RbKAuI in R3m by r2SCAN+rVV10 -> energy spacing of the two uppermost valence bands 0.62 eV
γ-Pt2Zn11 by DFT-r2SCAN -> plasma frequency 4.69 eV, Fermi-surface rms average of vF 11.6 ×10⁵ m/s, interconnect figure of merit ρλ 26.9 ×10⁻¹⁶ Ω m²